We ran phonons alone in r2SCAN, at 300 K on PtLi2H3 (space group Immm) and found that its mean free path of conduction electrons at 300 K with the r2SCAN meta-GGA is 22.5 nm.